First-principles data

[PBEsol] KH3Cu2P2O8F2 in C2/m, monoclinic, point defect V(P)^×, 36-site supercell: M_tot per cell = 5 μB, maximum local spin moment = 0.849 μB
[r2SCAN+D3(BJ)-ATM] LiSrP in P4/nmm, tetragonal, point defect V(Sr)^×, 24-site supercell (remark: doubtful: the moment doesn't fit the electron count, so bands are partly filled on this k-mesh): M_tot per cell = 0.667 μB, maximum local spin moment = 0.157 μB
[LDA] CoAg3Al3 in R3m, rhombohedral, point defect V(Ag)^× (site 1 of 3), 28-site supercell (remark: doubtful: the cells may differ in a second way, such as a distortion that only some of them made, so their differences needn't come from the stated change): M_tot per cell = 3.519 μB, maximum local spin moment = 0.931 μB
[LDA] perovskite KZnF3, point defect Ba(K), 1/8 substitution (remark: doubtful): M_tot per cell = 0.000 μB, maximum local spin moment = 0.000 μB
[GAM] ilmenite NiTiO3 in R-3, rhombohedral, point defect Ga(Ti), 1/8 substitution (remark: not the ground state): M_tot per cell = 17 μB, maximum local spin moment = 1.563 μB
[HSE06] In6GaPAs6 in Imm2, orthorhombic, point defect Mg(In) (site 4 of 6), 1/12 substitution (remark: doubtful): M_tot per cell = 0.000 μB, maximum local spin moment = 0.000 μB
[PBEsol] modified spinel Zn2SiO4, point defect Co(Zn) (site 2 of 3), 1/8 substitution: M_tot per cell = 3 μB, maximum local spin moment = 2.569 μB
[r2SCAN] RbAg2PS2Se2 in C2, monoclinic, point defect Zn(Ag), 1/8 substitution: M_tot per cell = 1 μB, maximum local spin moment = 0.276 μB
[vdW-DF2] AlPS4 in C2/m, monoclinic, point defect P(i)^×, 48-site supercell: M_tot per cell = 1.002 μB
[TM] Al2B4N5As in R3, neutral B interstitial, 48-atom cell: M_tot per cell = 1 μB, maximum local spin moment = 0.151 μB
[r2SCAN] Sc2PbHfO6 in R3, rhombohedral, point defect Mg(Sc) (site 2 of 2), 1/8 substitution: M_tot per cell = 1 μB, maximum local spin moment = 0.170 μB
[r2SCAN+rVV10] SrV2O5 in P21/m, monoclinic, point defect Rb(Sr), 1/4 substitution (remark: doubtful): M_tot per cell = 0.006 μB, maximum local spin moment = 0.763 μB